Computed values

harmonic transition-state theory on optB88-vdW//rev-vdW-DF2 run on reaction cyclo[CH2CH2CH2CHCHCH]* → chd* + H* on Si-terminated hexagonal MoSi2(10-11), chd: 1,3-cyclohexadiene (remark: the same calculation in rev-vdW-DF2 missed its lab check on barriers) finished: 200 °C forward rate constant, log10(k/s⁻¹) = 3.2, 300 °C forward rate constant, log10(k/s⁻¹) = 4.8, 400 °C forward rate constant, log10(k/s⁻¹) = 5.9, 300 °C reverse rate constant per site at unit coverages, log10(k/s⁻¹) = 3.2
HSE06 hybrid DFT run on wurtzite AlN in P63mc, Ca on Al's site next to Sc on Al's site, charge +1, spin 1, about Cs symmetry, nucleus: N with 4 Al at 1.86 to 1.91 Å, 2.79 Å from the atom with the most spin, mean of 2 alike finished: atomic p spin population ρ_p (PAW sphere) = 0.045 electrons
LAK on r²SCAN geometries run on Nb-doped MgZnO2 (Pmc2₁) with 3.12% of the Zn sites replaced by Nb (6.6×10²⁰ cm⁻³), non-SOC calculation, ordered alloy host at its undoped r2SCAN lattice constants, periodic neutral impurity array (remark: not checked against measurements) finished: centroid of the lowest majority-spin Nb d-derived conduction-band level above the VBM = 2.87 eV, lower edge of the lowest majority-spin Nb d band in the conduction band relative to the VBM = 2.86 eV, E_top(lowest majority-spin Nb d, CB) − E_VBM = 2.88 eV, electron filling of the lowest-lying majority-spin niobium d level within the conduction band = 100 %, localisation on the Nb atom of the lowest majority-spin Nb d band in the conduction band = 81 %
HSE06 on r²SCAN geometries (VASP) run on indium arsenide in No. 216, Mn_In at the (111) intrinsic stacking fault, q = -1, with respect to the same defect in the bulk on the polar fault's low-energy side (remark: not checked against measurements; uncertain by about 0.005 eV from the potential step across the fault) finished: E_site at d = 0.4 Å from the fault center (cation-face side, hexagonal layer) = 0.010 eV, site energy E_site in hexagonal (ABA) stacking at a distance of 3.1 Å from the central plane of the fault in the anion-face direction = -0.004 eV
r2SCAN meta-GGA run on amorphous Ga-Zn-O with Ga:Zn = 1:2, O atom (of a hydroxyl; neighbours Ga at 1.84 Å (which has 4 O), Ga at 1.88 Å (4 O); H at 0.996 Å; 1.0 Å from the defect) at interstitial H (charge -1; as a hydroxyl; nearest metals Ga at 2.4 Å, Ga at 2.5 Å, Zn at 2.8 Å, Ga at 2.8 Å and Zn at 3.3 Å) (remark: not checked against measurements; a learned potential made the glass; it may ionize in a larger cell; metals trap two of the electrons, and in HSE06 such forms are almost never as stable as charge +1; includes a lasting rearrangement of the glass; without the cell's charged background, about 0.2 eV higher per unit of positive charge; with the core hole its sign may differ) finished: ΔE_B(O 1s, initial state) with respect to the pristine-film O average = 0.95 eV, O 1s binding energy shift in the initial-state approximation, relative to the same atom without the defect = 0.81 eV
r²SCAN-D4//ωB97X-D3(BJ) run on product complex of the gas-phase silylation Sc(Me-amd)Cp2 + SiH4 → Sc(Me-amd)(SiH3)Cp + CpH, singlet; Me-amd: N,N'-dimethylacetamidinate (remark: not checked against measurements) finished: enthalpy minus the summed enthalpies of the isolated reactants, all at 298 K = 148.8 kJ mol⁻¹
r2SCAN meta-GGA run on amorphous In-Ga-O with In:Ga = 2:1, Ga atom (bonded to 4 O at 1.85 to 1.92 Å), quenched sample no. 5, free of defects (remark: such values missed their lab check; a learned potential made the glass) finished: NQCC C_Q for Ga-71 = 18.7 MHz, asymmetry parameter η of the electric field gradient tensor = 0.42
r²SCAN+rVV10//rev-vdW-DF2 run on elementary step Al(CH3)2* → Al(CH3)* + CH3* over Al/Cu-terminated CuAl2(101) (θ phase) (remark: this method puts whole depositions too far uphill) finished: ΔE_rxn (species adsorbed separately) = -0.24 eV
HSE06 hybrid DFT run on 4H-silicon carbide in No. 186, Cl–C complex (Cl_C–C_Si), minimum-energy configuration at every charge state (remark: not checked against measurements) finished: lowest diagonal component of the elastic dipole tensor in its principal axes, for charge state +1 and a Fermi level at the valence band edge (positive if it swells the crystal) = -6.8 eV, middle eigenvalue of the elastic dipole tensor, charge state +1, E_F at the valence band maximum (positive for lattice expansion) = -1.6 eV, highest elastic dipole principal value for the defect with charge +1, Fermi level at the top of the valence band (expansion positive) = 14.1 eV
B3LYP-D4/C-PCM run on the intermediate in the aqueous oxidation of the Si-Si bond of SiH(OH)-SiH2 in the ring SiH(OH)(SiH2)5 (a cluster model of amorphous silicon) by H2O2, 3 further explicit waters, etchant at 1 mol/L, multistep oxidation; at this point: adduct finished: Si(central)–Si(leaving) bond length = 2.442 angstrom
r2SCAN meta-GGA run on P-4m2 GaAlAs2 with 6.8×10²⁰ Cd atoms/cm³ occupying 6.25% of the Al positions, chemically ordered alloy, periodic neutral impurities, r2SCAN lattice of the undoped host (remark: the same calculation in HSE06 missed its lab check) finished: Δm*_opt/m*_opt due to SOC (undoped host, rigid bands, same p) = 23 %
r2SCAN meta-GGA run on amorphous InGaZnO_x (In/Ga/Zn molar ratio 3/1/2), O atom (neighbours In at 2.05 Å (which has 5 O), In at 2.09 Å (6 O), In at 2.13 Å (6 O); 2.41 Å from the defect) at interstitial H (charge -1; as H on metal; nearest metals Zn at 1.7 Å, In at 1.9 Å, In at 2.2 Å, In at 2.8 Å and In at 3.2 Å) (remark: not checked against measurements; a learned potential made the glass; usually not the lowest form at this charge; without the cell's charged background, about 0.2 eV higher per unit of positive charge; with the core hole its sign may differ) finished: ΔE_B(O 1s, initial state) with respect to the pristine-film O average = -0.46 eV, O 1s binding energy shift in the initial-state approximation, relative to the same atom without the defect = -0.42 eV
r²SCAN+rVV10 run on bare Ge(100), with buckled dimers (p(2×2)), band of the torsion of CH3 bonded to N (mixed with the skeletal bend at Hf bonded to two Ge and three N; 4 modes per cell) at the reacting site after the step Hf(NMe2)4 → Hf(NMe2)3* + NMe2*, 1.3 nm² cell (remark: the product may have lower forms) finished: harmonic frequency ω of the band's lowest-frequency mode = 303 cm⁻¹, harmonic wave number of the uppermost mode in the band = 340 cm⁻¹
optB88-vdW//rev-vdW-DF2 run on Al(CH3CH(CH2)CH3)3 adsorbed on Al-terminated RuAl(100) precovered with 3.7 Cl per nm², surface cell area 1.61 nm² (remark: the same calculation in rev-vdW-DF2 missed its lab check on clean surfaces) finished: adsorbate binding energy (negative = attractive) = -2.20 eV, E_ads − E_ads(clean surface), positive if weaker = -0.42 eV
PBEsol (partly with r²SCAN force constants) + T-matrix and Boltzmann transport run on beta-Si3N4 in P63/m, B on Si's site, neutral, 1 unpaired electron, 1e20 defects/cm³, averaged over directions (remark: the same calculation in r2SCAN missed its lab check; leaves out scattering by the defect's spin or reorientation; this method makes the pure crystal's conductivity far too high; sensitive to a small gap between the defect's levels) finished: lattice thermal conductivity (LTC) at T = 200 K = 188 W/(m K), lattice thermal conductivity (LTC) at T = 400 K = 87.5 W/(m K), lattice thermal conductivity (LTC) at T = 600 K = 56.6 W/(m K)
r²SCAN on r²SCAN+rVV10 geometries run on amorphous SiOCN with 11 at.% H (Si40O40N18C10H14 model), reaction Si-C + HCl → Si-Cl + H-C of one molecule with one Si-C bond, attack at the Si of one SiO2C2 unit, 1.88 Å bond taken as typical, leaving C attached to 2 H and 2 Si at 106°, 107° and 120° to this bond (remark: the same calculation in r2SCAN+rVV10 missed its lab check on reaction energies; the glass is a bond-switching model) finished: reaction energy ΔE referenced to the isolated molecule and the bare glass, negative if favorable = 0.19 eV
r2SCAN meta-GGA run on amorphous Ga-Zn oxide (Ga:Zn = 1:1), O atom (bonded to 2 Ga and 2 Zn at 1.88 to 2.11 Å), defect-free, quenched sample 4 (remark: such values missed their lab check; a learned potential made the glass) finished: oxygen-17 quadrupolar coupling C_Q = 2.75 MHz, asymmetry parameter η of the electric field gradient tensor = 0.31
HSE06 hybrid DFT run on O vacancy with added F near the amorphous ZrO2/amorphous Al2O3 interface, 0.1 Å into the a-Al2O3 from interface 1 (remark: one site in one model; a metastable level; the glass itself may hold the carrier; includes a wider rearrangement of the stack; involves a charge at which the stack's own anions bond to each other; this method missed its lab check) finished: +3/+2 CTL referenced to the VBM of amorphous ZrO2 = 0.82 eV
HSE06 hybrid DFT run on cubic lanthana, interstitial Pd (Pd_i) (remark: a lower state may be missing; the guest may have taken a host atom's site; less sure for a partly filled d or f shell; r2SCAN misplaces the host's 4f levels; the host's gap may be too narrow; this method missed its lab check) finished: ε(0/2−) − E_v = 4.24 eV, E_c − ε(0/2−) = 0.70 eV
r²SCAN+rVV10//rev-vdW-DF2 run on CHCHCHCCHCH* dissociation to CHCHCCHCHC* + H* at the (100) surface of rhodium (remark: not checked against measurements) finished: ΔE_rxn (species adsorbed separately) = -0.21 eV
r²SCAN ΔSCF on HSE06 geometries run on orthorhombic Hf0.5Zr0.5O2(100) on amorphous SiO2, Zr atom (bonded to 6 O at 2.09 to 2.29 Å; 2.1 Å from the defect's centre; 4.1 Å into the orthorhombic Hf0.5Zr0.5O2 from the interface) at an O vacancy (charge 0; 3.0 Å into the orthorhombic Hf0.5Zr0.5O2 from the interface) in a stack (remark: atoms' shifts narrowly missed their lab check; one small model of the interface; the alloy is an ordered stand-in) finished: Zr 3d core-level shift relative to the same atom in the defect-free structure = -0.68 eV
r²SCAN molecular dynamics run on H-covered Si(110) (one H on each first-layer Si) after incorporating 2.4 HCl units per nm² of surface, recoil ejection of Cl from the surface, 9.322 eV Cl recoil perpendicular to and away from the surface, site 1.01 Å below the outermost atom, 1 Cl–Si surface bond, cell area 1.25 nm², 0 K, one run finished: Cl restoring force (t = 7.6 fs) = 0.95 eV/Å, Cl restoring force (t = 15.4 fs) = 1.79 eV/Å, Cl restoring force (t = 22.2 fs) = 2.21 eV/Å, Cl restoring force (t = 30.88 fs) = 2.37 eV/Å, Cl restoring force (t = 40.28 fs) = 2.26 eV/Å, Cl restoring force (t = 50.56 fs) = 1.95 eV/Å
HSE06-D3(BJ)//r²SCAN+rVV10 with a CCSD(T) cluster correction run on (101) surface of α-cristobalite SiO2 with 4.9 Q³ silanols per nm², reaction O-H* + SiH2(NMe2)2 → O-SiH2(NMe2)* + HNMe2 (first ligand exchange), 1.63 nm² supercell (remark: not checked against measurements; other bonds change too) finished: ΔE_rxn (separated reactants → separated products) = -0.99 eV, ΔE (separated reactants → adsorbed products, before desorption) = -1.73 eV, E_des of the gas-phase product = 0.74 eV
PBE0-D3(BJ)/SMD//B3LYP-D4 with 12 explicit outer waters run on solution-phase reaction [TaO(OH)4(H2O)]⁻ + C9H7NO ⇌ [TaO(C9H6NO)(OH)3]⁻ + 2 H2O in water, ligand, in any protonation state: 8-hydroxyquinolinate (remark: not checked against measurements, and ωB97M-V/SMD's mean absolute error on binding constants is 2.5 log units) finished: log_10 K (25 °C) = 10.9
transition-state theory on RPBE with r²SCAN+rVV10's prefactor run on single Au adatom on W(110) with both in-plane lattice constants reduced by 3% (remark: not checked against measurements) finished: surface-diffusion hop rate per path, lowest-barrier direction, 25 °C = 2.9e+08 s⁻¹, surface-diffusion hop rate per path, lowest-barrier direction, 100 °C = 1.3e+09 s⁻¹, surface-diffusion hop rate per path, lowest-barrier direction, 250 °C = 7.2e+09 s⁻¹, surface-diffusion hop rate per path, lowest-barrier direction, 400 °C = 1.8e+10 s⁻¹
HSE06 on r²SCAN geometries run on Ge_N-doped cubic BN (F-43m) at 6.25% N-site occupancy (5.3×10^21 cm^-3), periodic impurity array (q = 0), undoped r2SCAN latt. params., site sym. -43m, w/o SOC (remark: not checked against measurements; another form is close in energy, and other methods may prefer it; unreliable, as the coarse k-mesh may polarize the carriers falsely; its carriers are neither clearly free nor bound) finished: exchange splitting of the conduction band minimum (minority minus majority spin) = 0.050 eV
HSE06 hybrid DFT run on ordered Mg0.5Zn0.5Se in No. 115, Gd-on-Zn substitution (Gd_Zn), chemically ordered alloy (remark: this method missed its lab check) finished: highest stable charge q = 1 e, lowest stable charge state = 0.00 e
HSE06 hybrid DFT run on corundum (aluminum oxide), Zn–F complex (Zn_Al–F_O), charge +1, spin 1/2, about C1 symmetry, nucleus: Al with 6 O at 1.85 to 1.95 Å, 1.95 Å from the atom with the most spin (remark: the isotropic part lacks core polarization) finished: ²⁷Al Fermi contact coupling A_iso = -14.6 MHz, b(²⁷Al) = (A_∥ − A_iso)/2 = 0.97 MHz
ωB97X-D3(BJ) run on the gas-phase protolysis Ru(C2H5)Cp(CO)2 + CH3CH2OH → Ru(CH3CH2O)Cp(CO)2 + C2H6 finished: distance between the newly bonded Ru and O atoms in the first product = 2.01 angstrom, Mayer's bond order for the new ruthenium-oxygen bond in the first-listed product = 0.76, q_Ru (Hirshfeld, product 1) = 0.39 e, distance between the newly bonded H and C atoms in the second product = 1.10 angstrom, Mayer bond order (MBO) of the newly formed H–C bond in the second product = 0.98
LAK on r²SCAN geometries run on amorphous Ga-Zn-O with Ga:Zn = 2:1, O atom (bonded to 2 Ga and 1 Zn; 3.33 Å from the defect) at an O vacancy holding one H (charge -1; as H on metal; the missing O was bonded to 2 Ga and 1 Zn; nearest metals Ga at 1.4 Å, Zn at 1.8 Å, Ga at 2.2 Å, Ga at 3.1 Å and Ga at 3.2 Å) (remark: such values missed their lab check; a learned potential made the glass; metals trap two of the electrons) finished: oxygen-17 quadrupolar coupling C_Q = 5.03 MHz
PBEsol on rescaled r²SCAN geometries run on ditantalum nitride in No. 164, freestanding 1.87 nm (01-11) film, 24-atomic-layer slab, both surfaces Ta-terminated, unrelaxed spacing of 0.18 Å to the subsurface N layer, T = 300 K, transport along [2-1-10] (remark: not checked against measurements) finished: ballistic conductance divided by width (G_b/W) = 14.9 G₀/nm, ballistic conductance per unit area = 0.618 ×10¹⁵ S/m², Sharvin conductance per unit area relative to the bulk value = 0.894, CRTA conductivity divided by the bulk value at identical τ = 0.593
r²SCAN + one-dimensional multiphonon theory with HSE06 coupling run on wurtzite gallium nitride, N–As complex (N_i–As_N), spin-polarized, total moment 0 μB at charge state +1 and 1 μB at charge state 0, not the lowest-energy structure but a metastable one at charge state +1 (remark: the pair isn't bound at some charges; other routes probably dominate; such values missed their lab check badly, and real capture can be far faster) finished: electron capture cross-section σ_n at room temperature via direct multiphonon emission, defect charge q = +1 before capture = 2.6e-20 cm², direct multiphonon-emission cross section for valence-band hole capture at room temperature, q = 0 = 7.7e-18 cm²